PBEsol+SOC run on FePd2Cu [#139], (100) facet, 5.8 Å thick film finished: surface formation energy = 2.06 J m⁻²
r2SCAN run on CaPb4S5 [#71], (100) facet, 8.3 Å thick film finished: valence band maximum below the vacuum level = 4.63 eV
N12-SX run on HfTe5 [#8], sheet, 3 layers thick (remark: doubtful) finished: EA = 4.02 eV
r2SCAN run on Zn2OS [#122], (110) facet, 5.2 Å thick film finished: EA = 3.86 eV
PBEsol run on In2AlN2P [#44] finished: lattice parameter a = 3.228 angstrom, lattice constant b = 4.979 angstrom, c-axis lattice parameter = 10.50 angstrom, D_calc = 6.211 g/cc, nearest-neighbor distance averaged over all atoms = 2.188 angstrom, minimum nearest-neighbour distance = 1.951 angstrom
PBEsol run on Sc3CuAl2, (101) film, t_film ≈ 12 Å, surface ∥ parent {310}_cubic, outermost Al → In finished: vacuum work function = 3.58 eV
HSE06 run on Sr4Li4CuAg3O8 [#6] finished: average distance between Cu and its 2 nearest neighbours = 1.824 angstrom, average distance between Ag and its 2 nearest neighbours = 2.086 angstrom
PBEsol run on AgTlO2 [#166], (10-10) facet, 9.9 Å thick film finished: vacuum work function = 5.80 eV
PBEsol run on Ca2ZnO3 [#36] finished: bulk elastic modulus = 100 GPa
PBEsol run on Sr2Rh3Pt [R-3m], neutral Rh-on-Pt antisite, 24-atom cell, from the pure elements finished: E_f = 1.16 eV
r2SCAN-L run on HfTi3VN5 [#8] finished: near-Fermi-level density of states (DOS, window half-width ≈ 0.4 eV) = 0.426 states/eV per atom
OFR2 run on NbMoN2 [#51], neutral V_{Mo}, 32-atom supercell, referenced to the pure elements (remark: doubtful: it includes the strain energy of another functional's geometry) finished: E_f = 1.45 eV
PBEsol run on ZnPS3, sheet finished: valence band maximum below the vacuum level = 6.36 eV
r2SCAN run on LaNiGe [#194], (11-20) facet, 6.2 Å thick film finished: vacuum work function = 3.42 eV
r2SCAN run on ordered Sc0.4Ga0.2Al0.4N [#44], neutral Ga_{i}, 50-atom supercell, referenced to the pure elements finished: E_f = 6.64 eV
optB88-vdW run on Ta2Pd [Fmmm], (001) surface, 12.8 Å film finished: near-Fermi-level density of states (DOS, window half-width ≈ 0.2 eV) = 0.985 states/eV per atom
PBEsol run on NbMnPd14 [#123], neutral V_{Pd} (site 2 of 5), 32 atoms per supercell finished: near-Fermi-level density of states (DOS, window half-width ≈ 0.4 eV) = 1.073 states/eV per atom, DOS spin polarization near E_F = 0.47 %, total spin magnetic moment of the cell = 8.752 Bohr magnetons, maximum atom-resolved spin moment = 3.839 Bohr magnetons
SG4 run on Ag2TlAlS4 [#82], Pb_{Ag} (site 1 of 2), 1 out of 8 finished: substitution energy E_sub = 0.45 eV
HSE06 run on Pd3NiZn2 [#65] (remark: doubtful: it includes the strain energy of another functional's geometry) finished: formation energy from the elements = -0.58 eV/atom
HSE06+D3 run on Hf3PtSe8 [#12], sheet, 1L finished: cleavage energy = 0.24 J m⁻²
r2SCAN run on LaRhAl2 [#63], (110) facet, 11.8 Å thick film finished: near-Fermi-level density of states (DOS, window half-width ≈ 0.2 eV) = 0.697 states/eV per atom
vdW-DF-C09 run on Pd3AuP8 [#148], neutral V_{P} (next to 1 Au, 1 P and 2 Pd), 24 atoms per supercell finished: near-Fermi-level density of states (DOS, window half-width ≈ 0.4 eV) = 0.308 states/eV per atom
HSE06 run on ScRhGa5 [#123], Ni_{Rh}, 1 out of 4 finished: substitution energy E_sub = 1.02 eV
WC run on Sr2SnSe4 [#40], P_{Se} (4-fold site), 1 out of 16 (remark: doubtful: it includes the strain energy of another functional's geometry) finished: substitution energy E_sub = 2.41 eV